Q: What does transition-state theory on HSE06-D3(BJ)//r2SCAN+rVV10 with a CCSD(T) cluster correction give for the reaction O-H* + SiMe(OMe)3 + H2O → O-SiMe(OMe)2* + MeOH + H2O (first ligand exchange) on low-cristobalite SiO2(101) carrying 4.9 single (Q³) SiOH groups per 100 Å² (1.63 nm² surface cell) (remark: r2SCAN+rVV10 missed its lab check on barriers)?
A: The log10 of the rate constant of crossing the barrier in s⁻¹ (from the adsorbed state, 100 °C) is -7.6, the log10 of the rate constant of crossing the barrier in s⁻¹ (from the adsorbed state, 200 °C) is -3.7, the log10 of the rate constant of crossing the barrier in s⁻¹ (from the adsorbed state, 300 °C) is -1.2 and the log10 of the rate constant of crossing the barrier in s⁻¹ (from the adsorbed state, 400 °C) is 0.6.